Calculated properties

Task: estimate the HSE06 ΔSCF on r2SCAN geometries result for a hydroxyl's O at interstitial H (charge -1; with two electrons trapped on metals) in amorphous In-Ga-Zn oxide (In:Ga:Zn = 2:3:1) (remark: a learned potential made the glass; some sites may ionize in a larger cell; some sites include a lasting rearrangement of the glass; most sites are probably less stable than at charge +1).
Answer: scatter (1σ) of the core-level O 1s binding-energy shift (over 8 sites) 0.39 eV

Q: What does r2SCAN ΔSCF give for a hydroxyl's O at an O vacancy holding two H (charge +2) in amorphous oxide with a metal composition of In:Ga:Zn = 1:3:2 (remark: a learned potential made the glass; some sites include a lasting rearrangement of the glass)?
A: The scatter (1σ) of the core-level O 1s binding-energy shift (over 6 sites) is 0.54 eV.

Task: estimate the LAK ΔSCF on r2SCAN geometries result for a hydroxyl's O at interstitial H (charge +1) in amorphous In-Ga-O with In:Ga = 2:1 (remark: a learned potential made the glass; some sites include a lasting rearrangement of the glass).
Answer: scatter (1σ) of the core-level O 1s binding-energy shift (over 8 sites) 0.35 eV

Q: What does HSE06 ΔSCF on r2SCAN geometries give for the O atom (of those within 4 Å) whose 1s level changes most at an O vacancy (charge +2) in amorphous Ga-Zn-O with Ga:Zn = 5:1 (remark: not checked against measurements; a learned potential made the glass; some sites include a lasting rearrangement of the glass)?
A: The scatter (1σ) of the core-level O 1s binding-energy shift (over 7 sites) is 0.60 eV.

Q: What does r2SCAN ΔSCF give for a hydroxyl's O at an O vacancy holding two H (charge +2) in low-density amorphous InGaZnO₄ (4.75 g/cm³) (remark: a learned potential made the glass; some sites include a lasting rearrangement of the glass)?
A: The scatter (1σ) of the core-level O 1s binding-energy shift (over 8 sites) is 0.27 eV.

Task: estimate the r2SCAN ΔSCF result for the O atom (of those within 4 Å) whose 1s level changes most at an O vacancy holding one H (charge -1; with two electrons trapped on metals) in amorphous Ga-Zn-O with Ga:Zn = 1:1 (remark: not checked against measurements; a learned potential made the glass; most sites are probably less stable than at charge +1).
Answer: scatter (1σ) of the core-level O 1s binding-energy shift (over 6 sites) 0.61 eV

Task: estimate the r2SCAN ΔSCF result for a hydroxyl's O at interstitial H (charge +1) in amorphous In-Ga-Zn oxide (In:Ga:Zn = 4:1:1) (remark: a learned potential made the glass; some sites aren't minima in HSE06; some sites include a lasting rearrangement of the glass).
Answer: scatter (1σ) of the core-level O 1s binding-energy shift (over 16 sites) 0.41 eV

Q: What does HSE06 ΔSCF on r2SCAN geometries give for the O atom (of those within 4 Å) whose 1s level changes most at an O vacancy holding one H (charge -1; with two electrons trapped on metals) in amorphous oxide with a metal composition of In:Ga:Zn = 1:4:1 (remark: not checked against measurements; a learned potential made the glass; some sites may ionize in a larger cell; some sites include a lasting rearrangement of the glass; most sites are probably less stable than at charge +1)?
A: The scatter (1σ) of the core-level O 1s binding-energy shift (over 6 sites) is 0.37 eV.

Q: What does r2SCAN ΔSCF give for the O atom (of those within 4 Å) whose 1s level changes most at interstitial H (charge -1) in amorphous oxide with a metal composition of In:Ga:Zn = 3:1:1 (remark: not checked against measurements; a learned potential made the glass; most sites include a lasting rearrangement of the glass; most sites probably have a lower form)?
A: The scatter (1σ) of the core-level O 1s binding-energy shift (over 16 sites) is 0.41 eV.

Q: What does LAK ΔSCF on r2SCAN geometries give for a hydroxyl's O at interstitial H (charge +1) in amorphous In-Zn-O with In:Zn = 1:2 (remark: a learned potential made the glass; some sites aren't minima in HSE06; some sites include a lasting rearrangement of the glass)?
A: The scatter (1σ) of the core-level O 1s binding-energy shift (over 8 sites) is 0.42 eV.

Task: estimate the HSE06 ΔSCF on r2SCAN geometries result for the O atom (of those within 4 Å) whose 1s level changes most at an O vacancy holding one H (charge +1) in amorphous oxide with a metal composition of In:Ga:Zn = 10:1:1 (remark: not checked against measurements; a learned potential made the glass).
Answer: scatter (1σ) of the core-level O 1s binding-energy shift (over 12 sites) 0.35 eV

Task: estimate the HSE06 ΔSCF on r2SCAN geometries result for a hydroxyl's O at an O vacancy holding two H (charge +2) in amorphous oxide with a metal composition of In:Ga:Zn = 5:1:6 (remark: a learned potential made the glass; some sites include a lasting rearrangement of the glass).
Answer: scatter (1σ) of the core-level O 1s binding-energy shift (over 4 sites) 0.37 eV

Q: What does LAK ΔSCF on r2SCAN geometries give for a hydroxyl's O at interstitial H (charge -1; with two electrons trapped on metals) in amorphous oxide with a metal composition of In:Ga:Zn = 4:2:3 (remark: a learned potential made the glass; most sites may ionize in a larger cell; some sites include a lasting rearrangement of the glass; most sites are probably less stable than at charge +1)?
A: The scatter (1σ) of the core-level O 1s binding-energy shift (over 23 sites) is 0.40 eV.

Q: What does LAK ΔSCF on r2SCAN geometries give for the O atom (of those within 4 Å) whose 1s level changes most at interstitial H (charge -1) in amorphous oxide with a metal composition of In:Ga:Zn = 5:1:3 (remark: not checked against measurements; a learned potential made the glass; some sites include a lasting rearrangement of the glass; most sites probably have a lower form)?
A: The scatter (1σ) of the core-level O 1s binding-energy shift (over 16 sites) is 0.37 eV.

Task: estimate the LAK ΔSCF on r2SCAN geometries result for the O atom (of those within 4 Å) whose 1s level changes most at an O vacancy holding one H (charge +1) in amorphous oxide with a metal composition of In:Ga:Zn = 2:1:2 (remark: not checked against measurements; a learned potential made the glass; some sites include a lasting rearrangement of the glass).
Answer: scatter (1σ) of the core-level O 1s binding-energy shift (over 12 sites) 0.36 eV

Q: What does r2SCAN ΔSCF give for the O atom (of those within 4 Å) whose 1s level changes most at an O vacancy (charge +2) in amorphous In-Ga-O with In:Ga = 3:1 (remark: not checked against measurements; a learned potential made the glass; some sites include a lasting rearrangement of the glass)?
A: The scatter (1σ) of the core-level O 1s binding-energy shift (over 16 sites) is 0.34 eV.